Simulation summary

Calculations on Ag2HgSiTe4 in I-42m with Boltzmann equation in r2SCAN+rVV10 yield an off-diagonal share of the phonon thermal conductivity at 300 K (r2SCAN including dispersion interactions) of 21.75 %, a max-to-min anisotropy ratio of the phonon thermal conductivity at 300 K from r²SCAN BTE calculations of 1.33, a smallest principal value of the lattice thermal conductivity tensor at 300 K from the Boltzmann transport equation with r²SCAN of 0.38 W m⁻¹ K⁻¹, a mode-averaged phonon linewidth normalized by frequency at 300 K in r2SCAN with van der Waals corrections of 7.0 % and a direction-averaged lattice contribution to the thermal conductivity at 300 K from Boltzmann transport theory at the r2SCAN level of 0.47 W m⁻¹ K⁻¹.

With Boltzmann equation in r2SCAN+rVV10, we obtain for Cd2HgS2Se in Cmc21, no. 36 an off-diagonal share of the phonon thermal conductivity at 300 K (r2SCAN including dispersion interactions) of 10.74 %, a max-to-min anisotropy ratio of the phonon thermal conductivity at 300 K from r²SCAN BTE calculations of 1.35, a smallest principal value of the lattice thermal conductivity tensor at 300 K from the Boltzmann transport equation with r²SCAN of 0.85 W m⁻¹ K⁻¹, a mode-averaged phonon linewidth normalized by frequency at 300 K in r2SCAN with van der Waals corrections of 3.6 % and a direction-averaged lattice contribution to the thermal conductivity at 300 K from Boltzmann transport theory at the r2SCAN level of 0.98 W m⁻¹ K⁻¹.